Calculated properties

compound  space group  theory  remark  result
Al3InTe4  No. 121  DFT (LDA)  -  enthalpy of formation -0.1 eV atom⁻¹
TaW3Ni2  Fmm2  EAM (force field)  without LO-TO splitting  ω_max(Γ) 331 cm-1